Computed values

Task: estimate the HSE06 result for p-type carriers in α-SmB3O6.
Answer: S (900 K, doping 1e+18 cm⁻³) 784 uV/K, S (900 K, doping 1e+19 cm⁻³) 586 uV/K, S (900 K, doping 1e+20 cm⁻³) 389 uV/K and S (900 K, doping 1e+21 cm⁻³) 197 uV/K

Q: What does r2SCAN+SOC give for conduction electrons in SnBa2Te2S2 [P21/m] (remark: The undoped crystal's own electrons and holes change the coefficient by 10 μV/K or more up to 10¹⁸ per cm³ at 900 K, and the second set's often at heavier doping and lower temperature too. Those values hang on the gap, and on giving electrons and holes the same relaxation time. r2SCAN usually makes a gap too narrow. HSE06 gives these bands a gap of 1.30 eV)?
A: The maximum PF/τ at 300 K with a Seebeck coefficient of at least 100 μV/K in magnitude is 5.0 ×10¹⁰ W/(m K² s), the maximum PF/τ at 600 K with a Seebeck coefficient of at least 100 μV/K in magnitude is 17 ×10¹⁰ W/(m K² s) and the maximum PF/τ at 900 K with a Seebeck coefficient of at least 100 μV/K in magnitude is 37 ×10¹⁰ W/(m K² s).

Task: estimate the r2SCAN+U result for CoInTeO6 [P312] (at 300 K).
Answer: lattice contribution to the thermal conductivity along a within one grain of size 100 nm 11 W/m-K, κ_L ∥ b (within one 100 nm grain) 11 W/m-K and lattice contribution to the thermal conductivity along c within one grain of size 100 nm 9.3 W/m-K

Q: What does r2SCAN give for V2Ca2BaO8 [R-3]?
A: The frequency of the most intense IR-active phonon is 770 cm^-1, the I_IR of the strongest band is 4446 km/mol, the total intensity of the IR-active modes is 9307 km/mol and the highest longitudinal-optic (LO) polar mode frequency is 936 cm^-1.